First-principles data

When undoped Y2O3 (Ia-3) is measured, the band gap is 5.7 eV. At the HISS level, Si substituting for O in cubic Y2O3 (Ia-3) (1 in 24) shows a calculated largest Eg near the Fermi energy of 2.960 eV and a calculated gap between the highest occupied and lowest unoccupied levels of 2.666 eV.